MgZnGe2O6 (C2/c) by vdW-DF-cx (remark: doubtful: it includes the strain energy of another functional's geometry) → alloy formation enthalpy from the C2/c parent compounds MgGeO3 and ZnGeO3 -1.549 meV per atom